DFT results

Q: What does DFT-LDA give for vacancy-compensated Mg-doped Pca2₁ Hf$_{0.5}$Zr$_{0.5}$O$_{2}$, Mg on 6.25% of cation sites and vacancies on 3.12% of O sites (polar-phase (111) in-plane lattice, ε$_{∥}$ = -2%, this phase in its lowest-energy epitaxial orientation, single quasirandom Hf$_{15}$Zr$_{15}$Mg$_{2}$O$_{62}$ supercell) (remark: not checked against measurements)?
A: The shortest edge of the pseudocubic cell is 4.978 Å, the middle edge of the pseudocubic cell is 4.991 Å and the longest edge of the pseudocubic cell is 5.136 Å.

Task: estimate the BEEF-vdW on rev-vdW-DF2 geometries result for an ordered monolayer of the phosphonic acid C4H11O3P (R-PO(OH)2 → RPO3H* + ½ H2, R = butyl) on unmodified niobium (110) (coverage 4.34 molecules nm⁻², 1 per surface cell) (remark: this kind of calculation missed its lab check; such changes were mostly too negative).
Answer: change in work function on coating -2.24 eV

Q: What does HSE06 on r²SCAN geometries give for a Ga atom (bonded to 4 O; 3.36 Å from the defect) at an O vacancy holding one H (charge -1; as H on metal; the missing O was bonded to 1 Ga and 3 Zn; nearest metals Zn at 1.7 Å, Ga at 1.8 Å, Zn at 2.1 Å, Zn at 2.1 Å and Ga at 3.4 Å) in non-crystalline In–Ga–Zn oxide with [In]:[Ga]:[Zn] = 1:3:6 (remark: such values missed their lab check; a learned potential made the glass; it may ionize in a larger cell; metals trap two of the electrons, and in HSE06 such forms are almost never as stable as charge +1)?
A: The quadrupole coupling C_Q of ⁷¹Ga is 6.3 MHz.

Q: What does transition-state theory on PBEsol with r²SCAN+rVV10's prefactor give for a single Ir adatom at a B step (with a triangular microfacet) of Ag(111) (remark: the same calculation in r2SCAN+rVV10 missed its lab check on barriers; the adatom is metastable, as it's lower once it enters or rearranges the surface; functionals disagree on its spin)?
A: The rate per path of hopping on the terrace (25 °C) is 2.3e+10 s⁻¹ and the rate per path of hopping on the terrace (100 °C) is 5e+10 s⁻¹.

Q: What does RPBE give for a non-bridging O with a dangling bond, bonded to one Si, near the SiO$_{2}$/Si(001) interface of model 3 (5.3 Å into the amorphous SiO2 from interface 1, total charge 0, reaction: O-H + H′2 → O-H′ + HH′) (remark: one path at one site in one model; the same calculation in HSE06 missed its lab check)?
A: The forward barrier is 2.61 eV.

Task: estimate the r²SCAN on HSE06 geometries result for the Be–Cl complex (Be$_{Si}$–Cl$_{C}$) in 4H-silicon carbide (4H polytype, charge 0, spin 1/2, on the hexagonal site of C and the quasi-cubic site of Si, about C1 symmetry, nucleus: Si with 3 C at 1.83 Å, 1 Cl at 2.50 Å and 3 Si at 2.63 to 2.65 Å, with the most spin) (remark: the isotropic part lacks core polarization).
Answer: isotropic ²⁹Si hyperfine coupling a -124 MHz and axial ²⁹Si hyperfine coupling b (A∥ = a + 2b) -44.7 MHz

Q: What does ωB97M-V//ωB97X-D3(BJ) give for the pre-reactive complex of the abstraction NiCl$_{2}$ + GeH$_{3}$ → NiCl + GeH$_{3}$Cl in the gas phase (doublet state) (remark: not checked against measurements)?
A: The enthalpy at 298 K relative to the separated reactants is -149.0 kJ/mol.

Task: estimate the r²SCAN ΔSCF on r²SCAN+rVV10 geometries result for a Zn atom (in CH3Zn; bonded to C, and to 3 Ru of the surface) of reacted ZnMe2 (split into CH3Zn (on Ru) and CH3 (on Ru)) on (0001) face of ruthenium with 25% of its hcp hollows filled by oxygen in a 2×2 superstructure (areal coverage of 0.99 per square nanometer) (remark: its lab check passed, but had no case like this; its calibration, in a metal, may not carry over; other products may be lower).
Answer: core-level Zn 2p3/2 binding energy (from the Fermi level, calibrated to one measured line) 1021.08 eV

Task: estimate the r²SCAN+rVV10 result for a gain peak (mostly the O-H stretch of hydrogen-bonded OH bonded to two Zr; the lower in wavenumber of 2 such) in the infrared difference spectrum (after less before, reacting groups only, field normal to the surface, 20 cm-1 line width) of the step O-H* + MoO2Cl2 → O-MoO2Cl* + HCl on hydroxylated monoclinic ZrO2(001), with 7.5 bridging OH per nm² (1.1 nm² cell) (remark: such values missed their lab check in r2SCAN+rVV10; the product may have lower forms).
Answer: harmonic wavenumber 3196 cm-1

Q: What does TASK on r²SCAN+rVV10 geometries give for hexagonal 2H-MoSe$_{2}$ (P63/mmc) with Se sites 1% occupied by Te (3.2×10²⁰ dopants/cm³) (layered crystal in bulk form, neutral dopant superlattice, r2SCAN+rVV10 cell parameters of the undoped host, SOC excluded) (remark: not checked against measurements)?
A: The shift of the valence band edge on doping (aligned at the host's cores) is 0.001 eV, the spectral weight kept by the valence band edge is 100 %, the share of the valence band edge on Te is 0.3 %, the shift of the conduction band edge on doping (aligned at the host's cores) is -0.007 eV, the spectral weight kept by the conduction band edge is 99 % and the share of the conduction band edge on Te is 0.5 %.

Task: estimate the HSE06 hybrid DFT result for a V_N–F pair near the Al$_{2}$SiO$_{5}$/GaN(0001) heterointerface (distance from interface 2 0.8 Å, within GaN, (000$\bar{1}$) N-face in contact with Al$_{2}$SiO$_{5}$) (remark: one site in one model; a metastable level; includes a wider rearrangement of the stack; its depth differs with its charge; this method missed its lab check).
Answer: transition level above valence band of GaN (+1/0) 1.16 eV

Q: What does RPBE at r²SCAN's lattice give for the Zr–O complex (Zr$_{Y}$–O$_{i}$) in cubic yttrium oxide (charge +1, C1 symmetry, local vibrational mode: the only one, mainly a stretch of O-O) (remark: its lab check passed, but had no case like this)?
A: The harmonic wavenumber is 881 cm-1.

Task: estimate the RPBE//rev-vdW-DF2 result for the step WO$_{2}$Cl$_{2}$* + H* -> WO$_{2}$Cl* + HCl* on Si-terminated tetragonal WSi$_{2}$(112) at 7.2 H per nm² precoverage (simulation cell of 1.24 nm² in the surface plane) (remark: the layer rearranges into a higher form than its reference, and a lower one may exist).
Answer: activation barrier from the separately adsorbed reactants 1.69 eV and energy of the transition state less that on the clean surface, both relative to the gas 0.53 eV

Task: estimate the r²SCAN+rVV10 result for a single Ta adatom on Rh(111) under 1.5% of biaxial compression (remark: not checked against measurements; the slab's magnetism may be an artefact).
Answer: hopping diffusion barrier in the easiest direction 0.390 eV

Q: What does HSE06 on r²SCAN geometries give for Cu substituting for In at the In core of a 30° Shockley partial in cubic indium phosphide (InP) in F$\bar{4}$3m (Burgers vector 1/6⟨112⟩, line along ⟨110⟩, glide plane (111), core structure: glide set, with its core atoms paired along the line, one defect per 16.7 Å of line) (remark: not checked against measurements)?
A: The most stable charge state (at the core, Fermi level 65% of the way up the gap) is 0.00 e, the most stable charge state (in the bulk, Fermi level 65% of the way up the gap) is -2 e, the transition level above the bulk valence band (0/-1, in the bulk) is 0.21 eV and the transition level above the bulk valence band (-1/-2, in the bulk) is 0.65 eV.

Q: What does r²SCAN+rVV10 give for Al_5 on clean TaC(100) (lowest-energy 2D structure, lying flat)?
A: The shortest Al-Al distance within the cluster is 2.91 Å, the shortest distance to a surface C atom is 2.02 Å, the net Bader charge on the cluster is 2.95 e, the net Hirshfeld spin moment on the cluster is 0.0 μB and the adhesion energy against the free cluster frozen in this shape (positive if bound) is 11.16 eV.

Task: estimate the DD-r²SCAN + one-dimensional multiphonon theory with HSE06 coupling result for a Ru substitutional on Zn (Ru$_{Zn}$) in wurtzite zinc oxide in P6$_{3}$mc (net magnetization 4 μB (q = +2), 5 μB (q = +1), metastable geometry for q = +2) (remark: a lower electronic state was found; one vibration describes it poorly; other routes probably dominate; near or past the s-wave limit, so it only shows fast capture; such values missed their lab check badly, and real capture can be far faster).
Answer: direct multiphonon capture cross-section at 300 K (electron capture at charge +2) 2.1e-13 cm²

Task: estimate the collision-limit rate theory on ωB97M-V//ωB97X-D3(BJ) result for the gas-phase conversion of WO(NH$_{2}$)F$_{3}$ to WO(NH$_{2}$)$_{2}$F$_{2}$ via protonolysis by NH$_{3}$ with release of HF (remark: this method missed its lab check on rates; no saddle was found, and the real rate may be far lower).
Answer: log10 of an upper bound on the rate constant in cm³ molecule⁻¹ s⁻¹ (100 °C, high-pressure limit) -15.9, log10 of an upper bound on the rate constant in cm³ molecule⁻¹ s⁻¹ (200 °C, high-pressure limit) -14.6, log10 of an upper bound on the rate constant in cm³ molecule⁻¹ s⁻¹ (300 °C, high-pressure limit) -13.7 and log10 of an upper bound on the rate constant in cm³ molecule⁻¹ s⁻¹ (400 °C, high-pressure limit) -13.1

Task: estimate the r2SCAN meta-GGA result for an In atom (with a share of the trapped electrons; neighbours O at 2.19, 2.24, 2.27, 2.58 and 2.64 Å; nearest metal In at 3.08 Å; 1.48 Å from the defect) at an O vacancy (charge 0; the missing O was bonded to 3 In and 1 Ga; nearest metals In at 1.5 Å, In at 2.4 Å, Ga at 2.5 Å, In at 2.6 Å and In at 2.8 Å) in amorphous In-Ga oxide (In:Ga = 3:1) (remark: such values missed their lab check, which had only other elements; a learned potential made the glass; it may ionize in a larger cell; includes a lasting rearrangement of the glass).
Answer: quadrupole coupling C_Q of ¹¹⁵In 233 MHz and field-gradient asymmetry η 0.50

Q: What does HSE06 hybrid DFT give for a Se substitutional on P (Se$_{P}$) in cubic InAl$_{3}$P$_{4}$ in P$\bar{4}$3m (ordered alloy, chemical potentials referenced to the elemental phases) (remark: not checked against measurements)?
A: The formation energy with Fermi level in mid gap is -0.34 eV, the most stable charge with Fermi level in mid gap is 1 e and the formation energy with Fermi level at valence band top (charge +1) is -1.54 eV.

Q: What does HSE06 hybrid DFT give for a Si vacancy decorated with 4 H atoms near the interface of Si$_{4}$O$_{5}$N$_{2}$ on Si(001) (1.0 angstroms inside the silicon from interface 1) (remark: one site in one model; not checked against measurements)?
A: The binding energy (positive if bound) relative to 4 free H atoms (charge 0 before and after) is 11.71 eV, the binding energy (positive if bound) relative to 4 free H atoms (Fermi level at the VBM of Si) is 11.31 eV, the binding energy (positive if bound) relative to 4 free H atoms (Fermi level at mid-gap of Si) is 11.71 eV and the binding energy (positive if bound) relative to 4 free H atoms (Fermi level at the CBM of Si) is 11.71 eV.

Q: What does r²SCAN+rVV10//rev-vdW-DF2 give for the reaction TiF4* + Si* → TiF3* + SiF* on Si/Ti-terminated C54-TiSi2(131) (axes a < b < c) (remark: this method puts whole depositions too far uphill)?
A: The reaction energy (each species adsorbed separately) is -0.05 eV.

Task: estimate the r²SCAN+rVV10 result for the reaction O-SiI3* + NH3 → O-SiI2(NH2)* + HI (co-reactant's ligand exchange; following O-H* + SiI4 → O-SiI3* + HI; the grafted Si is bonded to one O of the surface) on low-cristobalite SiO$_{2}$(101) carrying 4.9 single (Q³) SiOH groups per 100 Å² (periodic cell with a 1.63 nm² cross section).
Answer: zero-point correction to the activation barrier (from the adsorbed state) -0.08 eV, zero-point correction to the transition-state energy (relative to the separated reactants) 0.07 eV, zero-point correction to the adsorption energy before reaction 0.15 eV and zero-point correction to the reaction energy (from the separated reactants to the separated products) -0.06 eV

Q: What does LAK on r²SCAN geometries give for GaP (F-43m) with Te on 3.12% of the P sites (7.7×10²⁰ cm⁻³) (periodic array of neutral dopants, at the undoped r2SCAN lattice, no spin-orbit coupling) (remark: not checked against measurements)?
A: The energy of the conduction valley at L relative to the band edge (undoped host) is 0.230 eV, the change on doping in the energy of the conduction valley at L relative to the band edge is 0.028 eV, the energy of the conduction valley at Γ relative to the band edge (undoped host) is 0.665 eV and the change on doping in the energy of the conduction valley at Γ relative to the band edge is 0.093 eV.

Task: estimate the LAK on r²SCAN geometries result for an O atom (bonded to 1 Ga and 4 Zn; 2.72 Å from the defect) at an O vacancy holding one H (charge +1; as H on metal; the missing O was bonded to 1 In, 1 Ga and 2 Zn; nearest metals Zn at 1.8 Å, Zn at 1.9 Å, In at 2.2 Å, Ga at 2.3 Å and Zn at 3.4 Å) in non-crystalline In–Ga–Zn oxide with [In]:[Ga]:[Zn] = 2:1:3 (remark: such values missed their lab check; a learned potential made the glass; the sign means little, as η is near 1).
Answer: quadrupole coupling C_Q of ¹⁷O 1.14 MHz

Q: What does r2SCAN meta-GGA give for cubic cadmium telluride (CdTe) in F$\bar{4}$3m (compressive loading in the [111] direction, uniaxial stress state) (remark: on a k-mesh that may miss the band edges; past the first instability in r2SCAN)?
A: The theoretical band gap (at 26% compressive strain) is 0.00 eV, the theoretical band gap (at 28% compressive strain) is 0.00 eV and the theoretical band gap (at 30% compressive strain) is 0.00 eV.

Task: estimate the r2SCAN meta-GGA result for an Ir substitutional on Zn (Ir$_{Zn}$) in cubic Zn$_{4}$SeS$_{3}$ in P$\bar{4}$3m (alloy with ordered site occupancies) (remark: this charge state isn't settled).
Answer: distance from the Ir atom to its nearest neighbour, S (charge +1) 2.32 Å and displacement of the Ir atom from the lattice site (charge +1) 0.07 Å

Task: estimate the LAK on r²SCAN geometries result for the F-43m GaP host with magnesium incorporated at 3.12% of the gallium lattice positions (7.7×10²⁰ cm⁻³) (neutral dopants in a periodic supercell, undoped r2SCAN lattice parameters, without SOC) (remark: not checked against measurements).
Answer: band velocity relative to the undoped band's (corrected for the array's band folding, at the Fermi surface) 0.94, spectral weight kept by the unfolded band (at the Fermi surface) 92 %, share of the band on Mg (at the Fermi surface) 0.7 % and share of the band on the replaced atom before doping (at the Fermi surface) 0.8 %

Q: What does r²SCAN+rVV10 give for MoCl$_{5}$ adsorbed on H-terminated Ge(100)-(2×1) with one H per dimer atom (molecularly adsorbed at 0.78 per nm²) (remark: the gap nearly closes, so it's sensitive to the cell and method)?
A: The deformation energy of the surface is 0.14 eV, the deformation energy of the adsorbate is 0.34 eV, the interaction energy of the deformed adsorbate and surface is -1.40 eV, the nonlocal dispersion term of the adsorption energy is -0.49 eV, the zero-point energy change on adsorption is 0.01 eV and the highest harmonic wavenumber of the adsorbate is 397 cm-1.

Task: estimate the HSE06 ΔSCF on r²SCAN+rVV10 geometries result for a surface O atom (bonded to 4 Hf; 2.7 Å below the adsorbate-free surface's top heavy atom) beside reacted XeF2 (split into Xe (on Hf) and 2 × F (on Hf)) on bare, unpassivated (001) surface of the monoclinic polymorph of HfO$_{2}$ (areal coverage of 0.95 per square nanometer) (remark: its lab check passed, but had no case like this; the surface is metastable, as it has a lower form; other products may be lower).
Answer: core-level O 1s binding energy (from the vacuum level of the adsorbate-free surface, calibrated to one measured line) 536.12 eV and core-level O 1s binding-energy shift (relative to the substrate's own line) 0.08 eV

Q: What does DFT (PBEsol) give for the type A step (close-packed edge, {100}-type riser) between (111) terraces of cubic platinum (Pt) in Fm$\bar{3}$m (no reconstruction, monolayer-high, from the (223) vicinal surface with 11.2 Å wide terraces) (remark: the same calculation in r2SCAN+rVV10 missed its lab check)?
A: The step formation energy per period is 378 meV and the step formation energy per length is 136.5 meV/Å.

Task: estimate the PBEsol on r²SCAN geometries result for Zr diffusion via vacancies in cubic ruthenium aluminide (RuAl) in Pm$\bar{3}$m (at an Al lattice site with a paired Al vacancy, rich limits bounded by the pure elements or by spontaneously forming vacancies, no competing compounds included) (remark: the same calculation in r2SCAN missed its lab check; a structure wasn't relaxed in its final electronic state; an upper bound; the vacancy wasn't relaxed in its final electronic state; diffusion in real samples may be far faster).
Answer: activation energy of diffusion with equilibrium vacancies (Ru-rich) 5.71 eV and activation energy of diffusion with equilibrium vacancies (Al-rich) 6.97 eV